## gaseous AsH2(OSiMe3), name: (trimethylsiloxy)arsine
ωB97M-V//ωB97X-D3(BJ) results
As 4p share of the orbital emptied by vertical ionization: 42 %
O 2p share of the orbital emptied by vertical ionization: 22 %
H 1s share of the orbital emptied by vertical ionization: 14 %
As 4s share of the orbital emptied by vertical ionization: 11 %
C 2p share of the orbital emptied by vertical ionization: 7 %
root-mean-square radius of the orbital emptied by vertical ionization: 1.9 Å